- CaLa2S2F4 (I4/mmm): r2SCAN energy separation between the two highest valence bands 0.00 eV
- Ti2MoNi (Fm-3m): r2SCAN spectral position of the reflectivity minimum 550 nm, dip reflectance 52 %
- monocalcium silicate (CaSiO3) (C2/c): r2SCAN single-crystal elastic constant C44 63.3 GPa, single-crystal elastic constant C55 27.5 GPa, single-crystal elastic constant C66 60.3 GPa, single-crystal elastic constant C15 29.8 GPa, single-crystal elastic constant C25 9.0 GPa, single-crystal elastic constant C35 49.1 GPa
- LaY2Cu2Al7 (R-3m): r2SCAN DOS(EF) 0.43 per eV per atom
- LiPaN2 (I41/amd): r2SCAN electron band mass 4.50 m0
- V12FeSn3 (Pmmm): r2SCAN Sn 5p orbital occupancy per atom 3.2, occupied Sn 5p band centre relative to EF -3.52 eV
- Zr3TcZn2 (P4/mmm): r2SCAN Zr 4d orbital occupancy per atom 3.3, occupied Zr 4d band centre relative to EF -1.84 eV, Tc 4d orbital occupancy per atom 6.3, occupied Tc 4d band centre relative to EF -2.00 eV, Zn 3d orbital occupancy per atom 9.9, occupied Zn 3d band centre relative to EF -7.18 eV
- C10H18O2 (P21): r2SCAN+rVV10 C 2p orbital occupancy per atom 3.0, occupied C 2p band center relative to the valence band maximum -4.20 eV, H 1s orbital occupancy per atom 0.7, occupied H 1s band center relative to the valence band maximum -4.57 eV, O 2p orbital occupancy per atom 4.7, occupied O 2p band center relative to the valence band maximum -3.22 eV
- La2CuSbS5 (Cmc21): r2SCAN occupied Sb 5s band center relative to the valence band maximum -8.44 eV, Sb 5p orbital occupancy per atom 2.3, S 3p orbital occupancy per atom 4.7, occupied S 3p band center relative to the valence band maximum -3.21 eV
- K2SeS2O6 (P21/c): r2SCAN K 3p orbital occupancy per atom 6.0, occupied K 3p band center relative to the valence band maximum -11.91 eV, Se 4p orbital occupancy per atom 4.2, occupied Se 4p band center relative to the valence band maximum -1.70 eV, S 3p orbital occupancy per atom 1.5, occupied S 3p band center relative to the valence band maximum -6.72 eV
- TlCuZrSe3 (Cmcm): r2SCAN heat of formation -1.03 eV per atom
- Ca2RuRhSi2 (P-4m2), 99Ru Mössbauer spectrum: r2SCAN Ru isomer shift relative to Ru metal -0.31 mm/s, signed quadrupole coupling constant (QCC) of Ru 0.35 mm/s, ruthenium electric field gradient (Vzz) 4.56 ×10²¹ V/m², ηQ(Ru) 0.00